Computed values

According to r2SCAN+U, ZnTiV(PO4)3 (space group R3c) (remark: without scattering by spins) has a BTE-calculated LTC along the a axis at 300 K using r2SCAN+U of 1.74 W/mK, a b-axis lattice thermal conductivity κ_l at T = 300 K from Boltzmann transport theory at the r²SCAN+U level of 1.81 W/mK, a c-axis lattice thermal conductivity at 300 K from the Boltzmann transport equation with r2SCAN+U of 1.73 W/mK, a phonon thermal conductivity κ_ph in the direction where it is highest, from the Boltzmann equation with r2SCAN+U at 300 K of 1.87 W/mK and an average lattice thermal conductivity of the isotopically pure crystal at 300 K (BTE, r2SCAN+U) of 1.80 W/mK.
According to r2SCAN+U, La3FeO6 (space group Cmc2_1) (remark: without scattering by spins) has a BTE-calculated LTC along the a axis at 300 K using r2SCAN+U of 2.93 W/mK, a b-axis lattice thermal conductivity κ_l at T = 300 K from Boltzmann transport theory at the r²SCAN+U level of 2.50 W/mK, a c-axis lattice thermal conductivity at 300 K from the Boltzmann transport equation with r2SCAN+U of 3.95 W/mK, a phonon thermal conductivity κ_ph in the direction where it is highest, from the Boltzmann equation with r2SCAN+U at 300 K of 3.95 W/mK and an average lattice thermal conductivity of the isotopically pure crystal at 300 K (BTE, r2SCAN+U) of 3.13 W/mK.
According to r2SCAN+U, SrCoGe2O6 (space group C2/c) (remark: without scattering by spins) has a BTE-calculated LTC along the a axis at 300 K using r2SCAN+U of 5.08 W/mK, a b-axis lattice thermal conductivity κ_l at T = 300 K from Boltzmann transport theory at the r²SCAN+U level of 4.17 W/mK, a c-axis lattice thermal conductivity at 300 K from the Boltzmann transport equation with r2SCAN+U of 5.33 W/mK, a phonon thermal conductivity κ_ph in the direction where it is highest, from the Boltzmann equation with r2SCAN+U at 300 K of 5.67 W/mK and an average lattice thermal conductivity of the isotopically pure crystal at 300 K (BTE, r2SCAN+U) of 4.94 W/mK.
According to r2SCAN+U, MgMn4O8 (space group P-1) (remark: without scattering by spins) has a BTE-calculated LTC along the a axis at 300 K using r2SCAN+U of 6.37 W/mK, a b-axis lattice thermal conductivity κ_l at T = 300 K from Boltzmann transport theory at the r²SCAN+U level of 15.91 W/mK, a c-axis lattice thermal conductivity at 300 K from the Boltzmann transport equation with r2SCAN+U of 14.99 W/mK, a phonon thermal conductivity κ_ph in the direction where it is highest, from the Boltzmann equation with r2SCAN+U at 300 K of 16.51 W/mK and an average lattice thermal conductivity of the isotopically pure crystal at 300 K (BTE, r2SCAN+U) of 11.56 W/mK.